At the r²SCAN on HSE06 geometries level, the La-Sn pair (La_Hf–Sn_Hf) in monoclinic hafnia (P2_1/c) (charge 0, spin 1/2, about C1 symmetry, nucleus: Hf with 7 O at 2.02 to 2.30 Å, 2.16 Å from the atom with the most spin) shows a N↑ − N↓ in the atom's Voronoi cell of -0.002 electrons.